DFT results

Q: What does r²SCAN+rVV10//rev-vdW-DF2 give for solid Mg2(dmamp)2(acac)2 (molecular solid crystallizing in P1̄, primitive cell containing 1 formula unit) (remark: the same calculation in rev-vdW-DF2 missed its lab check on differences between like compounds; melting and decomposition are ignored)?
A: The log10(p_vap/Pa) at 100 °C is -1.3.

Task: estimate the rev-vdW-DF2 result for solid copper hexafluoroacetylacetonate, Cu(hfac)2 (molecular solid crystallizing in P1̄, primitive cell containing 1 formula unit) (remark: this method missed its lab check on differences between like compounds; melting and decomposition are ignored; this method overstates metal-organics' vapor pressures, on average over tenfold; a very soft mode may overstate the entropy and pressure; this functional's sublimation energies depend on the pseudopotentials).
Answer: log10(p_vap/Pa) at 0 °C -1.5, log10(p_vap/Pa) at 25 °C 0.2 and log10(p_vap/Pa) at 50 °C 1.6

Task: estimate the r²SCAN-D4//rev-vdW-DF2 result for solid Cr(C8H11N)(CO)3 (C8H11N has SMILES CN(C)c1ccccc1) (P1̄ molecular crystal with 4 formula units in the primitive unit cell) (remark: the same calculation in rev-vdW-DF2 missed its lab check on differences between like compounds; melting and decomposition are ignored; this method overstates metal-organics' vapor pressures, on average over tenfold).
Answer: log10(p_vap/Pa) at 25 °C -3.4, log10(p_vap/Pa) at 100 °C 0.5, log10(p_vap/Pa) at 150 °C 2.4, log10(p_vap/Pa) at 200 °C 3.8 and sublimation temperature at 1 Torr vapor pressure 415 K

Q: What does rev-vdW-DF2 give for solid Cu(C14H28N3OS)2 (C14H28N3OS has SMILES CC(C)N(C(=O)N=C([S-])N(C(C)C)C(C)C)C(C)C) (molecular crystal, space group P-1, 1 formula unit per primitive cell) (remark: this method missed its lab check on differences between like compounds; melting and decomposition are ignored; this method overstates metal-organics' vapor pressures, on average over tenfold; a very soft mode may overstate the entropy and pressure; this functional's sublimation energies depend on the pseudopotentials)?
A: The log10(p_vap/Pa) at 25 °C is -14.5, the log10(p_vap/Pa) at 225 °C is 0.0, the log10(p_vap/Pa) at 275 °C is 1.9, the log10(p_vap/Pa) at 325 °C is 3.5 and the sublimation temperature at 1 Torr vapor pressure is 555 K.

Task: estimate the r²SCAN+rVV10//rev-vdW-DF2 result for solid Ga(C5H7O3)3 (C5H7O3 has SMILES COC(=O)C=C(C)[O-]) (hypothetical molecular crystal built by substitution into the Al analogue's structure, P1̄, 2 f.u. per primitive cell) (remark: the same calculation in rev-vdW-DF2 missed its lab check on differences between like compounds; melting and decomposition are ignored; a very soft mode may overstate the entropy and pressure).
Answer: log10(p_vap/Pa) at 25 °C -5.3, log10(p_vap/Pa) at 75 °C -1.6, log10(p_vap/Pa) at 125 °C 1.1, log10(p_vap/Pa) at 175 °C 3.2 and sublimation temperature at 1 Torr vapor pressure 421 K